First-principles data

r2SCAN run on La₃CuO₆ (012) surface (space group P2/m), top layer O, then O and LaO finished: perpendicular relaxation of the outermost oxygen atoms away from the slab's central plane = -0.33 Å